First-principles data

HfRh (Immm) was studied in r2SCAN, where its wavelength (dip in reflectance) equals 420 nm and its reflectance (dip in reflectance) equals 39 %.
intermetallic LaMg5In7 (Imm2, #44) was studied in r2SCAN, where its wavelength (dip in reflectance) equals 630 nm and its reflectance (dip in reflectance) equals 74 %.
Within r2SCAN+rVV10, indium zirconium sulfide (InZrS2) (R-3m, #166) is found to have a wavelength (dip in reflectance) of 570 nm and a reflectance (dip in reflectance) of 28 %.
Within r2SCAN, intermetallic Ca2Ag3Al (P63/mmc, #194) is found to have a wavelength (dip in reflectance) of 690 nm and a reflectance (dip in reflectance) of 64 %.
Within r2SCAN, intermetallic V3Pd (Cmmm, #65) is found to have a wavelength (dip in reflectance) of 430 nm and a reflectance (dip in reflectance) of 56 %.
Within r2SCAN, intermetallic Mg2Cu3Al2 (R-3m, #166) is found to have a wavelength (dip in reflectance) of 640 nm and a reflectance (dip in reflectance) of 38 %.
Within r2SCAN, intermetallic SrMg5In7 (Imm2, #44) is found to have a wavelength (dip in reflectance) of 670 nm and a reflectance (dip in reflectance) of 74 %.
Within r2SCAN, lanthanum iridium tin germanide (La3IrSn3Ge2) (P-62m, #189) is found to have a wavelength (dip in reflectance) of 630 nm and a reflectance (dip in reflectance) of 47 %.
chromium cobalt arsenide (CrCoAs) (P-62m, #189) was studied in r2SCAN, where its wavelength (dip in reflectance) equals 690 nm and its reflectance (dip in reflectance) equals 46 %.
intermetallic CaLaCu2 (Fm-3m, #225) was studied in r2SCAN, where its wavelength (dip in reflectance) equals 610 nm and its reflectance (dip in reflectance) equals 34 %.
intermetallic NdPdZn (P-62m, #189) was studied in r2SCAN, where its wavelength (dip in reflectance) equals 410 nm and its reflectance (dip in reflectance) equals 43 %.
Within r2SCAN+U, strontium copper iron oxide (Sr3CuFe2O9) (P-3m1, #164) is found to have a wavelength (dip in reflectance) of 550 nm and a reflectance (dip in reflectance) of 19 %.
ordered SnTe0.5S0.5 (R-3m, #166) was studied in r2SCAN+rVV10, where its wavelength (dip in reflectance) equals 490 nm and its reflectance (dip in reflectance) equals 62 %.
Within r2SCAN, intermetallic SrPdAg (Cmcm, #63) is found to have a wavelength (dip in reflectance) of 420 nm and a reflectance (dip in reflectance) of 36 %.
Within r2SCAN+rVV10, Zr3SbSe8 (R-3m) is found to have a wavelength (dip in reflectance) of 400 nm and a reflectance (dip in reflectance) of 24 %.
Sr2Zn3Ga (Cm) was studied in r2SCAN, where its wavelength (dip in reflectance) equals 720 nm and its reflectance (dip in reflectance) equals 57 %.
Within r2SCAN+rVV10, SeBr2Cl3F6 (C2/m, #12) is found to have a wavelength (dip in reflectance) of 500 nm and a reflectance (dip in reflectance) of 22 %.
Within r2SCAN, ordered Mg0.2Zn0.8Rh (P4/mmm, #123) is found to have a wavelength (dip in reflectance) of 600 nm and a reflectance (dip in reflectance) of 44 %.
BaCuP (Cmcm) was studied in r2SCAN+rVV10, where its wavelength (dip in reflectance) equals 520 nm and its reflectance (dip in reflectance) equals 24 %.
ordered Ba0.8Sr0.2Mg (P4/mmm, #123) was studied in r2SCAN, where its wavelength (dip in reflectance) equals 720 nm and its reflectance (dip in reflectance) equals 47 %.
ScV2Al20 (Fd-3m) was studied in r2SCAN, where its wavelength (dip in reflectance) equals 540 nm and its reflectance (dip in reflectance) equals 63 %.
intermetallic Hf2TaNi9 (P4/mmm, #123) was studied in r2SCAN, where its wavelength (dip in reflectance) equals 490 nm and its reflectance (dip in reflectance) equals 59 %.
Within r2SCAN, intermetallic In5Sn4Bi (P4/mmm, #123) is found to have a wavelength (dip in reflectance) of 670 nm and a reflectance (dip in reflectance) of 80 %.
Within r2SCAN, Mg3Sb (I4/mmm) is found to have a wavelength (dip in reflectance) of 440 nm and a reflectance (dip in reflectance) of 58 %.
yttrium iron cobalt silicide (YFeCoSi2) (I-4m2, #119) was studied in r2SCAN, where its wavelength (dip in reflectance) equals 480 nm and its reflectance (dip in reflectance) equals 37 %.
Within r2SCAN, Sc2InSn2 (P4/mbm) is found to have a wavelength (dip in reflectance) of 390 nm and a reflectance (dip in reflectance) of 53 %.
barium gallium niobium oxide (Ba4GaNb3O12) (Im-3m, #229) was studied in r2SCAN, where its wavelength (dip in reflectance) equals 740 nm and its reflectance (dip in reflectance) equals 2 %.
Within r2SCAN, LaY2Cu6 (P6/mmm) is found to have a wavelength (dip in reflectance) of 490 nm and a reflectance (dip in reflectance) of 40 %.
calcium platinum arsenide (CaPtAs) (I41md, #109) was studied in r2SCAN, where its wavelength (dip in reflectance) equals 600 nm and its reflectance (dip in reflectance) equals 38 %.
Within r2SCAN, intermetallic Mg2HfPd2 (Cmmm, #65) is found to have a wavelength (dip in reflectance) of 430 nm and a reflectance (dip in reflectance) of 40 %.
Within r2SCAN+rVV10, calcium lanthanum yttrium selenide (CaLa2YSe4) (P2/m, #10) is found to have a wavelength (dip in reflectance) of 440 nm and a reflectance (dip in reflectance) of 8 %.
intermetallic TaFe2Ru (F-43m, #216) was studied in r2SCAN, where its wavelength (dip in reflectance) equals 540 nm and its reflectance (dip in reflectance) equals 53 %.